Calculated properties

[DFT (r2SCAN)] amorphous oxide with a metal composition of In:Ga:Zn = 2:3:1, O atom (of a hydroxyl; neighbours Ga at 2.03 Å (which has 6 O), Zn at 2.12 Å (5 O), In at 2.20 Å (6 O); H at 1.008 Å; 1.01 Å from the defect) at interstitial H (charge -1; as a hydroxyl; nearest metals Zn at 2.3 Å, Zn at 2.4 Å, In at 2.6 Å, Ga at 2.6 Å and Ga at 2.7 Å) (remark: such values missed their lab check; a learned potential made the glass; metals trap two of the electrons, and in HSE06 such forms are almost never as stable as charge +1; includes a lasting rearrangement of the glass): nuclear quadrupole coupling constant C_Q of ¹⁷O = -3.54 MHz, EFG asymmetry parameter η = 0.53
[HSE06 on r²SCAN geometries] amorphous oxide with a metal composition of In:Ga:Zn = 5:1:3, O atom (bonded to 3 In and 1 Zn at 2.01 to 2.29 Å), melt-quench model no. 5, without defects (remark: such values missed their lab check; a learned potential made the glass): nuclear quadrupole coupling constant C_Q of ¹⁷O = 2.09 MHz